Computed values

r2SCAN with HSE06 band edges run on CsTaB2O6 [Pmn21], O vacancy, site 2a at 0 0.04 0.38 (remark: further charges may be stable) finished: zero phonon line (hole capture at charge +1) = 3.93 eV, relaxation energy (hole capture at charge +1) = 1.25 eV, mean phonon energy (hole capture at charge +1) = 86 meV, classical barrier to nonradiative capture (hole capture at charge +1) = 1.44 eV, emission peak if radiative (hole capture at charge +1) = 2.68 eV, emission width at 300 K (hole capture at charge +1) = 0.80 eV
r2SCAN with HSE06 band edges run on Y₅ScN₆ [#12], interstitial Y (Yᵢ) (remark: further charges may be stable) finished: transition level above valence band (+3/+2) = 1.06 eV, transition level below conduction band (+3/+2) = 0.01 eV, transition level above valence band (+2/+1) = 1.06 eV, transition level below conduction band (+2/+1) = 0.00 eV, transition level above valence band (+1/0) = 1.07 eV, transition level below conduction band (+1/0) = 0.00 eV